DFT results

crystal  space group  case  theory  remark  result
Mg3Cd3S4Te2  P3m1  Sb_Te center (next to 3 Cd and 1 Mg), sublattice concentration 1/8  DFT (PBEsol)  -  substitutional energy 1.3 eV
Ca2RhN2  I4/mmm  Ca_Rh^{0} center, 25-atom supercell, referenced to the pure elements  PET-MAD-S 1.6 (machine-learned potential)  -  energy of formation -0.1 eV
Bi2Sb4Se3Te6  Cm  sheet, 2 layers  HSE12s  -  computed bandgap energy 0.8 eV
CsNa2Li3Bi2  P3m1  -  DFT-LDA  doubtful: it includes the strain energy of another functional's geometry  energy of mixing ΔE_mix (reference states: CsNa5Bi2 and CsLi5Bi2, both in space group P3m1) 33.13 meV atom⁻¹
Cu8Sn  I4/mmm  -  r2SCAN+D3(BJ)  -  V/N 12 Å³/atom
Ca3Ga2P4  C2/c  Pb_Ga center, 12.5% Pb-doped  DFT (PBEsol)  -  M_tot per cell 0.998 μB; max. atomic spin moment ms 0.102 μB
InAl3P2As2  P3m1  -  GW (G0W0@r2SCAN)  -  computed max. energy gap near EF 2.152 eV; computed ε(lowest unoccupied) − ε(highest occupied) 2.152 eV
Pb3Sc4O9  R-3m  -  DFT (r2SCAN)  -  V/N 14 Å³/atom
GeSiS3  P2_1/c  -  r2SCAN+rVV10  -  V/N 23 Å³/atom
Ag6Ga4Al2Se5S7  P1  -  DFT (r2SCAN)  -  crystallographic density Dx 4.879 g/cc; ⟨dNN⟩ 2.370 Å; unit-cell parameter a 5.759 Å; b 5.937 Å; c-axis lattice parameter 16.43 Å; mean nearest-neighbour (NN) distance of selenium for a coordination number of 4 2.534 Å
Hf2STe3  C2/m  -  r2SCAN+rVV10  -  mean density of states in a window of roughly ±0.4 eV centred on EF 0.166 states/eV per atom
Sc3Co2Pd  P4/mmm  (110) surface, 6.7 Å film  DFT-LDA  -  computed bandgap energy 0.0 eV
Ba4Si2Te5S3  P1  -  SCAN  doubtful: it includes the strain energy of another functional's geometry  enthalpy of formation -1.5 eV per atom
Pb4MgSe3S2  P1  -  DFT (PBEsol)  -  orientationally averaged effective hole mass (harmonic average) 0.226 m₀; energy of mixing ΔE_mix (reference states: Pb4MgS5 and Pb4MgSe5, both in space group I4) 2.685 meV atom⁻¹
AgCu5  P4/mmm  -  MACE-MPA-0 (machine-learned potential)  without LO-TO splitting  ω_max(Γ) 225 cm-1
Mg2Zn3S4Se  Imm2  -  MACE-MPA-0+D3(BJ) (machine-learned potential)  without LO-TO splitting  ω_max(Γ) 395 cm-1